{"formula": "LaCu2O4", "sg": "C2/c, #15", "xc": "r2SCAN+U", "volume [Å³/atom]": 12.1}